At the r²SCAN level, a (010) slab of monoclinic F6 Li1 V1 [C2/m, No. 12] (t_film = 10.8 Å) shows a theoretical band gap E_g of 2.97 eV.
At the HSE06 level, a Ge-for-Sb substitution (GeSb) (site 1 of 2) in triclinic ordered InP0.75Sb0.25 [P1, No. 1] (site fraction 1/4) shows a theoretical highest occupied to lowest unoccupied eigenvalue gap of 0.000 eV.
At the r²SCAN level, monoclinic As1 Ga5 N1 Sb3 [Cm, No. 8] shows a formation enthalpy of -0.15 eV atom⁻¹.
According to r²SCAN, a neutral vacancy on the Zr sublattice (VZr) (15-fold site) in orthorhombic Ir1 N1 Zr3 [Cmcm, No. 63] (30 atoms/cell) has an electronic density of states near the Fermi level (within about 0.4 eV) of 0.606 states/eV per atom.
At the HSE06 level, BaSrAl2Nb2O10 [C2] shows a theoretical band gap E_g of 4.72 eV.
According to r²SCAN, a P-for-Pd substitution (PPd) in NiAs-type PdTe (site fraction 1/16) has a ΔE_sub of 1.89 eV.
According to N12, Si substituting for N in CuNO3 [R-3c] (1 in 8) has a ΔE_sub of -5.95 eV.
At the HSE06 level, a (11-20) slab of rhombohedral Mg1 N1 Zr2 [R3m, No. 160] (t_film = 6.5 Å) (remark: doubtful: it includes the strain energy of another functional's geometry) shows an E_surf of 1.69 J/m^2.